DFT results

| Crystal | Symmetry | Case | Functional | Result |
|---|---|---|---|---|
| Ba2 O8 Si3 | P2₁ | - | r2SCAN+U ΔSCF, scaled to measurement | estimated energy of the first Ce³⁺ 4f–5d absorption band 3.92 eV |
| F2 Pd1 | Pa3̄ | - | HSE06 | calculated bandgap energy 3.01 eV |
| La3 O7 Rh2 | Cmc2₁ | (100) slab | r2SCAN | specific surface energy 0.83 J m⁻² |
| CmN | Fm3̄m | - | r2SCAN | volumetric mass density 13.58 g cm⁻³; cohesive energy Ec 5.86 eV/atom; total DOS at the Fermi energy 0.099 per eV per atom |
| CuAlTe2 | P21/c | carriers: holes | HSE06 with spin-orbit coupling where it matters, at 300 K | m*_DOS,h (HSE06) 0.59 m_e |
| Er1 F1 O1 | Pnma | (101) slab | r2SCAN | specific surface energy 1.03 J m⁻² |
| O12 Sc1 Y7 | R3̄ | - | HSE06 | calculated bandgap energy 5.93 eV |
| Ga9 Ni3 Y1 | R32 | - | r2SCAN+U | total magnetic moment per atom 0.00 μ_B/atom |
| O32 Sc11 W5 | P2 | - | r2SCAN+U | formation energy per atom -3.19 eV/atom |
| Zr13Nb6C18O2 | R-3m | - | r2SCAN | formation energy with respect to competing phases 29 meV per atom; cohesive energy Ec 7.64 eV/atom; total DOS at the Fermi energy 0.24 per eV per atom |
| Nb2Se3S3 | P-1 | - | r2SCAN | volumetric mass density 4.94 g cm⁻³; cohesive energy Ec 4.47 eV/atom |
| TiNi2Pt10Zn3 | P4/mmm | - | r2SCAN | shear modulus G 92 GPa; Young's modulus 243 GPa |